{"formula": "copper indium selenide CuInSe2", "sg": "R-3m", "case": "+3% biaxial strain in the (0001) plane", "observed": "unstrained CuInSe2 (chalcopyrite, I-42d): density = 5.77 g/cm³", "xc": "r2SCAN", "a [Å]": 3.986, "c lattice constant [Å]": 18.27, "calculated density [g/cm^3]": 6.666, "average distance from each atom to its closest neighbor [Å]": 2.728, "minimum distance from In to its nearest neighbors [Å]": 2.828, "distance from In to its farthest first-shell neighbor [Å]": 2.828}
{"formula": "Cs6BiSbSe6", "sg": "R3m", "xc": "LDA", "mean atomic volume [Å³/atom]": 36.8}
{"formula": "tantalum iridium antimonide Ta4Ir5Sb5", "sg": "I-4", "xc": "r2SCAN", "calculated Eg [eV]": 1.14}
{"formula": "Ba-In-Al compound BaIn6Al2", "sg": "P4/mmm", "xc": "r2SCAN+SOC", "E_form [eV atom⁻¹]": -0.13}